Simulation summary

HSE06 gives a magnesium dopant on a zirconium site (Mg_Zr) in monoclinic zirconia a net spin moment (charge 0) of 0 μB and a net spin moment (charge -2) of 0 μB.
r²SCAN+rVV10 with HSE06 band edges predicts that interstitial hydrogen (H_i) in MgIn2SnAs4 [I-42m, No. 121] (in the growth limit that most favours this defect) has a formation energy with Fermi level in mid gap of 1.42 eV.
DD-RSH-CAM gives a sulfur vacancy (V_S) in α′-gallium(III) sulfide [Cc, No. 9] (4a site at (0.2, 0.09, 0.63)) (remark: further charges may be stable) a transition level above valence band (+2/0) of 0.98 eV, a transition level below conduction band (+2/0) of 2.54 eV, a transition level above valence band (0/-2) of 2.95 eV and a transition level below conduction band (0/-2) of 0.57 eV.
r²SCAN+rVV10 with HSE06 band edges predicts that a sulfur vacancy (V_S) in TlSbP2S6 [P21, No. 4] (Wyckoff 2a (0.09, 0.7, 0.23), at the chemical potential limit that most favors the defect) has a formation energy with Fermi level in mid gap of 0.73 eV.
r²SCAN with HSE06 band edges gives an aluminum dopant on a magnesium site (Al_Mg) in Mg6TiO8 [Fm-3m, No. 225] (in the growth limit that most favours this defect) a formation energy with Fermi level in mid gap of -0.56 eV.
r²SCAN+rVV10 predicts that CuGeO3 (copper germanate) [C2/m, No. 12] has a formation energy of -1.37 eV per atom.
r²SCAN gives a Zn4P6N12Se(110) slab [I-43m, No. 217] (terminated by a half-occupied layer of P over 2 N, from the bulk band edges) an electron affinity of 2.45 eV.
r²SCAN predicts that a β-barium tetraborate(101) slab (terminated by B2O3 over BaO2, from the bulk band edges) has an ionization potential of 6.35 eV.